1. Ti7Nb3Ga3Sb3 (P-62m): OFR2 (remark: doubtful: the average over energy may be far from the value at the Fermi level itself, and can even change the other way) density of states within about 0.4 eV of the Fermi level 0.833 states/eV per atom
2. NbFe<sub>2</sub>Pd (P4/mmm): DFT-PBEsol density of states within about 0.4 eV of the Fermi level 0.833 states/eV per atom, spin polarisation near the Fermi level -61.68 %, largest spin moment on one atom 1.743 μB
3. MgVRuCo (F-43m), neutral Ru-on-Mg antisite defect, 32-atom cell: DFT-r2SCAN density of states within about 0.4 eV of the Fermi level 0.474 states/eV per atom, spin polarisation near the Fermi level 33.67 %, net spin moment of the cell 5.714 μB, largest spin moment on one atom 1.382 μB
4. Ti<sub>2</sub>VGe<sub>2</sub> (P4/mbm), neutral Ti-on-Ge antisite defect, 30-atom cell: MS0 density of states within about 0.4 eV of the Fermi level 0.670 states/eV per atom